Formula  Symmetry  System  Functional  Mean density of states in a window of roughly ±0.2 eV centred on E_F [states/eV per atom]
orthorhombic TiTaPd2Si2  Amm2  same cell size and shape as TiTaNi2Si2  TM  0.589